Simulation summary

[PET-OMAD-S (machine-learned potential)] I1 In2 Li1 S3 (Cm): formation enthalpy = -0.8 eV/atom